Ta2AlC in R3m was studied in PBEsol, where its product of resistivity and electron mean free path, averaged over directions equals 13.19 10⁻¹⁶ Ω m², its product of resistivity and electron mean free path in the ab plane equals 9.687 10⁻¹⁶ Ω m², its ρ0 × λ (∥ c) equals 47.81 10⁻¹⁶ Ω m², its polycrystalline Poisson's ratio ν (Hill average) equals 0.239, its longitudinal wave velocity of the polycrystalline aggregate equals 5.681 km s⁻¹ and its transverse sound velocity vt of the polycrystalline aggregate equals 3.328 km s⁻¹. Experiment gives Ta2AlC (211 MAX phase, P63/mmc) a Poisson's ratio of 0.2, a longitudinal speed of sound of 5350 m/s, or 5.35 km/s and a transverse speed of sound of 3250 m/s.
ScZr3 in P-6m2 was studied in PBEsol, where its product of resistivity and electron mean free path, averaged over directions equals 18.32 10⁻¹⁶ Ω m², its product of resistivity and electron mean free path in the ab plane equals 16.11 10⁻¹⁶ Ω m², its ρ0 × λ (∥ c) equals 25.24 10⁻¹⁶ Ω m², its polycrystalline Poisson's ratio ν (Hill average) equals 0.293, its longitudinal wave velocity of the polycrystalline aggregate equals 4.939 km s⁻¹ and its transverse sound velocity vt of the polycrystalline aggregate equals 2.674 km s⁻¹.
Within PBEsol, PtAg5 in P-6m2 is found to have a product of resistivity and electron mean free path, averaged over directions of 9.142 10⁻¹⁶ Ω m², a product of resistivity and electron mean free path in the ab plane of 7.597 10⁻¹⁶ Ω m², a ρ0 × λ (∥ c) of 15.41 10⁻¹⁶ Ω m², an energy relative to the P-62m phase of -17.50 meV atom⁻¹, a polycrystalline Poisson's ratio ν (Hill average) of 0.361 and a longitudinal wave velocity of the polycrystalline aggregate of 3.989 km s⁻¹.
LaYSiSe in R3m was studied in PBEsol, where its product of resistivity and electron mean free path, averaged over directions equals 50.13 10⁻¹⁶ Ω m², its product of resistivity and electron mean free path in the ab plane equals 41.78 10⁻¹⁶ Ω m², its ρ0 × λ (∥ c) equals 83.51 10⁻¹⁶ Ω m², its polycrystalline Poisson's ratio ν (Hill average) equals 0.281, its longitudinal wave velocity of the polycrystalline aggregate equals 4.635 km s⁻¹ and its transverse sound velocity vt of the polycrystalline aggregate equals 2.560 km s⁻¹.
Within PBEsol, BaCu2Si in R-3m is found to have a product of resistivity and electron mean free path, averaged over directions of 14.92 10⁻¹⁶ Ω m², a product of resistivity and electron mean free path in the ab plane of 12.46 10⁻¹⁶ Ω m², a ρ0 × λ (∥ c) of 24.63 10⁻¹⁶ Ω m², a polycrystalline Poisson's ratio ν (Hill average) of 0.297, a longitudinal wave velocity of the polycrystalline aggregate of 4.218 km s⁻¹ and a transverse sound velocity vt of the polycrystalline aggregate of 2.265 km s⁻¹.
Within PBEsol, ZnY2Sc in P4/mmm is found to have a product of resistivity and electron mean free path, averaged over directions of 14.57 10⁻¹⁶ Ω m², a product of resistivity and electron mean free path in the ab plane of 11.88 10⁻¹⁶ Ω m², a ρ0 × λ (∥ c) of 26.63 10⁻¹⁶ Ω m², a polycrystalline Poisson's ratio ν (Hill average) of 0.268, a longitudinal wave velocity of the polycrystalline aggregate of 4.372 km s⁻¹ and a transverse sound velocity vt of the polycrystalline aggregate of 2.463 km s⁻¹.
YAuSi in P-6m2 was studied in r2SCAN (remark: doubtful: it relaxed to a cell whose proportions differ from the given one's by over 8%), where its product of resistivity and electron mean free path, averaged over directions equals 15.12 10⁻¹⁶ Ω m², its product of resistivity and electron mean free path in the ab plane equals 16.09 10⁻¹⁶ Ω m², its ρ0 × λ (∥ c) equals 13.49 10⁻¹⁶ Ω m², its polycrystalline Poisson's ratio ν (Hill average) equals 0.294, its longitudinal wave velocity of the polycrystalline aggregate equals 4.532 km s⁻¹ and its transverse sound velocity vt of the polycrystalline aggregate equals 2.448 km s⁻¹.
YScTa in I4mm was studied in PBEsol, where its product of resistivity and electron mean free path, averaged over directions equals 13.89 10⁻¹⁶ Ω m², its product of resistivity and electron mean free path in the ab plane equals 13.09 10⁻¹⁶ Ω m², its ρ0 × λ (∥ c) equals 15.83 10⁻¹⁶ Ω m², its polycrystalline Poisson's ratio ν (Hill average) equals 0.312, its longitudinal wave velocity of the polycrystalline aggregate equals 3.787 km s⁻¹ and its transverse sound velocity vt of the polycrystalline aggregate equals 1.978 km s⁻¹.
Within PBEsol, Nb2VRh in P4/mmm is found to have a product of resistivity and electron mean free path, averaged over directions of 10.89 10⁻¹⁶ Ω m², a product of resistivity and electron mean free path in the ab plane of 9.461 10⁻¹⁶ Ω m², a ρ0 × λ (∥ c) of 15.61 10⁻¹⁶ Ω m², a polycrystalline Poisson's ratio ν (Hill average) of 0.393, a longitudinal wave velocity of the polycrystalline aggregate of 5.567 km s⁻¹ and a transverse sound velocity vt of the polycrystalline aggregate of 2.336 km s⁻¹.
Within PBEsol, TiZr2Al in I4/mmm is found to have a product of resistivity and electron mean free path, averaged over directions of 11.18 10⁻¹⁶ Ω m², a product of resistivity and electron mean free path in the ab plane of 9.209 10⁻¹⁶ Ω m², a ρ0 × λ (∥ c) of 19.50 10⁻¹⁶ Ω m², a polycrystalline Poisson's ratio ν (Hill average) of 0.282, a longitudinal wave velocity of the polycrystalline aggregate of 5.698 km s⁻¹ and a transverse sound velocity vt of the polycrystalline aggregate of 3.141 km s⁻¹.
NbNi2Mg in P4/mmm was studied in PBEsol, where its product of resistivity and electron mean free path, averaged over directions equals 12.15 10⁻¹⁶ Ω m², its product of resistivity and electron mean free path in the ab plane equals 10.96 10⁻¹⁶ Ω m², its ρ0 × λ (∥ c) equals 15.52 10⁻¹⁶ Ω m², its polycrystalline Poisson's ratio ν (Hill average) equals 0.311, its longitudinal wave velocity of the polycrystalline aggregate equals 5.042 km s⁻¹ and its transverse sound velocity vt of the polycrystalline aggregate equals 2.642 km s⁻¹.
SrZn3 in R-3m was studied in PBEsol, where its product of resistivity and electron mean free path, averaged over directions equals 12.06 10⁻¹⁶ Ω m², its product of resistivity and electron mean free path in the ab plane equals 9.565 10⁻¹⁶ Ω m², its ρ0 × λ (∥ c) equals 25.21 10⁻¹⁶ Ω m², its polycrystalline Poisson's ratio ν (Hill average) equals 0.281, its longitudinal wave velocity of the polycrystalline aggregate equals 3.856 km s⁻¹ and its transverse sound velocity vt of the polycrystalline aggregate equals 2.129 km s⁻¹.